Simulation summary

DFT-HSE06 run on Ge2Ta2O7 (space group Cmc21) finished: calculated Eg^dir = 3.58 eV, calculated fundamental gap including spin–orbit effects = 3.05 eV, density = 7.04 g/cc, signed distance to the hull of all other phases (positive above) = 157 meV/atom